DFT results

At the HSE06 on r²SCAN geometries level, an O atom (bonded to 2 In and 2 Zn; 3.33 Å from the defect) at an O vacancy holding two H (charge +2; as one H on metal and a hydroxyl; the missing O was bonded to 1 In, 1 Ga and 1 Zn; nearest metals Zn at 1.9 Å, In at 2.1 Å, Ga at 2.7 Å, Zn at 3.4 Å and Zn at 3.4 Å) in low-density amorphous InGaZnO4 (5.53 g/cm³) (remark: such values missed their lab check; a learned potential made the glass) shows an electric quadrupole coupling constant C_Q of the O-17 nucleus of -1.88 MHz.